Calculated properties

optB88-vdW//rev-vdW-DF2 gives (CH$_3$)$_3$CNH$_2$(ads) on CO-precovered Mo(110) with a CO areal density of 10.7 × 10^14 cm⁻² (1.12 nm² of surface per periodic cell) (remark: the same calculation in rev-vdW-DF2 missed its lab check on clean surfaces) a chemisorption or physisorption energy (negative if bound) of -0.51 eV.
RPBE//rev-vdW-DF2 gives H$_2$O adsorbate on Ir(211) predosed with 1.6 hfac per square nanometre (1.82 nm² cell, hfac: hexafluoroacetylacetonate) (remark: the same calculation in rev-vdW-DF2 missed its lab check on clean surfaces) a chemisorption or physisorption energy (negative if bound) of -0.33 eV.
RPBE//rev-vdW-DF2 gives CH$_3$CH(CH$_3$)OH* on Si/Ti-terminated Ti$_5$Si$_3$(0001) (remark: the same calculation in rev-vdW-DF2 missed its lab check; the program warned about an electronic state) a chemisorption or physisorption energy (negative if bound) of -0.50 eV and a ΔE$_f$ (vs. CH$_4$(g), H$_2$O(g), H$_2$(g)) of 2.09 eV.
r2SCAN+rVV10 gives RuO$_4$ adsorption on OH- and H-covered Ge(100)-2×1, one OH and one H per dimer, all OH on the same side of the row (coverage 0.78 × 10¹⁴ cm⁻², molecular state) (remark: not checked against measurements; the gap nearly closes, so it's sensitive to the cell and method; at best metastable, as a reacted form is lower in r2SCAN+rVV10) an E$_{slab}$+ads − E$_{slab}$ − E$_{ads}$,free of -0.81 eV.